Simulation summary

rev-vdW-DF2 run on OCH₃-functionalized (101) face of α-cristobalite SiO₂ (4.9 groups/nm²), band of the Si-O stretch of O bonded to C and Si (mixed with the O-C stretch of CH3 bonded to O; motion of the slab's own bonds; 8 modes per cell), cell area 1.6 nm² (remark: not checked against measurements; less sure, as it couples to atoms that were held) finished: infrared intensity (per cell, field normal to the surface) = 170 km/mol